DFT results

vacuum-separated ZrO2 (010) slab containing 6 cation planes and constructed from the non-centrosymmetric orthorhombic structure (space group Pca2_1), Ps ∥ c, clean 2×1 surface supercell, 1 Sr_Zr and 1 V_O per 54 Å² cell, placed in the central layers by one-shot HSE06 on r2SCAN+rVV10 orbitals and geometries (remark: not checked against measurements; includes a rearrangement of a face) -> solution energy E_sol referenced to NaCl-type SrO and monoclinic ZrO2 -0.241 eV per Sr
unsupported (001) nanosheet comprising 6 cationic layers of m-Hf0.5Zr0.5O2 (P21/c), Hf and Zr in alternate planes, 2×1 cell, bare, doped with 1 Sr for Hf and 1 O vacancy per 53 Å² cell, dopants in the outermost cation layer at the face with the lower vacuum level before doping by PBEsol on r2SCAN+rVV10 geometries (remark: not checked against measurements; includes a lasting rearrangement of the host) -> solution energy E_sol referenced to NaCl-type SrO and monoclinic HfO2 -1.363 eV per Sr, Δ(ΔE_vac) on doping (higher minus lower vacuum-level face of the undoped film) 1.26 eV